{"formula": "Hf2Cu", "sg": "P4/mmm, no. 123", "xc": "r2SCAN", "density of states N(E) averaged over approximately EF ± 0.2 eV [states/eV per atom]": 1.113, "orientationally averaged unscreened plasma frequency [eV]": 3.510, "bare in-plane plasma frequency ωp,ab [eV]": 3.587, "Drude ħω_p (c-axis component) [eV]": 3.351, "direction-averaged ρλ [10⁻¹⁶ Ω m²]": 12.12, "resistivity–mean free path product in the basal plane [10⁻¹⁶ Ω m²]": 11.55}
{"formula": "LaZrN2", "sg": "R-3m, no. 166", "case": "on the lattice of YZrN2", "xc": "PBEsol", "theoretical band gap [eV]": 0.00}
{"formula": "Lu6TeO12", "sg": "R-3, no. 148", "case": "on the lattice of Y6TeO12", "xc": "HSEsol", "theoretical band gap [eV]": 4.57}
{"formula": "RbNaCdO2", "sg": "C2/m, no. 12", "xc": "MACE-MPA-0 (machine-learned potential)", "remark": "without LO-TO splitting", "ω_max(Γ) [cm^-1]": 432}
{"formula": "La2Te2S", "sg": "R-3m, no. 166", "xc": "r2SCAN+D3(BJ)", "volume per atom [A^3/atom]": 35.5}
{"formula": "Ga2BP3", "sg": "P3m1", "xc": "PBEsol", "directional harmonic mean hole mass ⟨1/mh*⟩⁻¹ [m_e]": 0.240, "G_VRH [GPa]": 65.54, "Hill-averaged Young's modulus [GPa]": 161.5, "C11 [GPa]": 183.3, "C12 [GPa]": 54.03}
{"formula": "Pb2HgSTe2", "sg": "P-3m1, no. 164", "xc": "r2SCAN", "volume per atom [A^3/atom]": 29.9}
{"formula": "NiPt5Fe2", "sg": "I4/mmm, no. 139", "xc": "PET-OMat-S (machine-learned potential)", "volume per atom [A^3/atom]": 14.3}
{"formula": "As4S3O", "sg": "P1, no. 1", "case": "+3% biaxial strain in the (001) plane", "xc": "r2SCAN+D3(BJ)", "remark": "without LO-TO splitting", "ω_max(Γ) [cm^-1]": 508}
{"formula": "BeCd2Zn2Se5", "sg": "Imm2, no. 44", "xc": "PBEsol", "E_f [eV per atom]": -0.62}
{"formula": "Rb2ZnCl4", "sg": "I4/mmm, no. 139", "xc": "N12-SX", "theoretical direct band gap [eV]": 5.074}
{"formula": "LiFeBr4", "sg": "I-4, no. 82", "case": "on the lattice of LiFeCl4", "xc": "HISS", "remark": "doubtful: it relaxed to a cell whose proportions differ from the given one's by over 8%", "maximum site-projected spin moment [μB]": 4.071}
{"formula": "Pt2In2Sn", "sg": "P-3m1, no. 164", "xc": "HSE06", "density of states N(E) averaged over approximately EF ± 0.2 eV [states/eV per atom]": 0.245}
{"formula": "NbRhSn", "sg": "F-43m", "case": "+0.75% uniaxial strain along [111]", "xc": "GW (G₀W₀@HSE06)", "theoretical direct band gap [eV]": 1.517}
{"formula": "Pb5Se4Te", "sg": "C2/m, no. 12", "case": "+1.5% uniaxial strain along [001], other dimensions held", "xc": "PBEsol", "strain-induced change in total energy [meV per atom]": 1.483, "σ (uniaxial, tension positive) [GPa]": 1.073}
{"formula": "InAl3Ga3P4Sb3", "sg": "Cm, no. 8", "case": "+3% biaxial strain in the (001) plane, other dimensions held", "xc": "r2SCAN", "theoretical direct band gap [eV]": 0.599}
{"formula": "Be3ZnSe4", "sg": "P-43m, no. 215", "xc": "GFN1-xTB (tight binding)", "volume per atom [A^3/atom]": 18.7}
{"formula": "NiAs-type MgSe", "sg": "P63/mmc, no. 194", "xc": "PBEsol", "lowest ω_opt(Γ) (< 0 if imaginary) [cm^-1]": 124.9, "lattice thermal conductivity at 300 K, averaged over x, y and z [W m⁻¹ K⁻¹]": 4.963, "lattice thermal conductivity perpendicular to the c axis at 300 K [W m⁻¹ K⁻¹]": 4.313, "lattice thermal conductivity parallel to c (300 K) [W m⁻¹ K⁻¹]": 6.264, "isotopically pure lattice thermal conductivity κ_pure at 300 K, averaged over x, y and z [W m⁻¹ K⁻¹]": 5.119}
{"formula": "NaGeP", "sg": "P63mc, no. 186", "xc": "WC", "E_f [eV per atom]": -0.31}
{"formula": "GaB2P2Sb", "sg": "P3m1, no. 156", "xc": "PBEsol+D3", "remark": "doubtful: the gap is so narrow that the bands may be crossed or inverted", "theoretical direct band gap [eV]": 0.402}
{"formula": "RuIn3", "sg": "P42/mnm", "case": "-2.4% biaxial strain in the (110) plane", "xc": "r2SCAN+D3(BJ)", "theoretical band gap [eV]": 0.18}
{"formula": "LiSrAs", "sg": "P4/nmm", "xc": "SOGGA", "remark": "without LO-TO splitting", "ω_max(Γ) [cm^-1]": 399}
{"formula": "SnSi2", "sg": "Imma, no. 74", "case": "at 1 GPa", "xc": "revTPSS", "density of states N(E) averaged over approximately EF ± 0.2 eV [states/eV per atom]": 0.122}
{"formula": "Ca3GaO", "sg": "Pm-3m, no. 221", "xc": "LDA", "density of states N(E) averaged over approximately EF ± 0.2 eV [states/eV per atom]": 0.803}
{"formula": "HgZnSe2", "sg": "P3m1, no. 156", "case": "on the lattice of HgZnS2", "xc": "PBEsol", "remark": "without LO-TO splitting", "ω_max(Γ) [cm^-1]": 273}
{"formula": "NbAs", "sg": "R3m, no. 160", "case": "on the lattice of ZrAs", "xc": "r2SCAN", "mean nearest-neighbour distance [angstrom]": 2.735, "average of the 6 shortest interatomic distances from the Nb site [angstrom]": 2.739}
{"formula": "Ta2VN3", "sg": "P-62c", "xc": "HSE03+SOC", "theoretical band gap [eV]": 0.00}
{"formula": "Mo3Al2GaSb3", "sg": "Fmm2, no. 42", "xc": "LDA", "density of states N(E) averaged over approximately EF ± 0.4 eV [states/eV per atom]": 0.215}
{"formula": "SrTlB2O6", "sg": "R-3", "xc": "PBEsol", "incompressibility [GPa]": 90}
{"formula": "Sc3Zr", "sg": "P4/mmm, no. 123", "xc": "PBEsol", "E_f [eV per atom]": 0.02}
{"formula": "Mg5ZnO6", "sg": "P-6m2, no. 187", "xc": "PET-OMat-S (machine-learned potential)", "lattice thermal conductivity at 300 K, averaged over x, y and z [W m⁻¹ K⁻¹]": 26.18, "lattice thermal conductivity perpendicular to the c axis at 300 K [W m⁻¹ K⁻¹]": 24.41, "lattice thermal conductivity parallel to c (300 K) [W m⁻¹ K⁻¹]": 29.72, "isotopically pure lattice thermal conductivity κ_pure at 300 K, averaged over x, y and z [W m⁻¹ K⁻¹]": 27.21}
{"formula": "Ti2MoAu", "sg": "Ama2", "xc": "r2SCAN+SOC", "remark": "doubtful: the average over energy may be far from the value at the Fermi level itself, and can even change the other way", "density of states N(E) averaged over approximately EF ± 0.2 eV [states/eV per atom]": 0.707}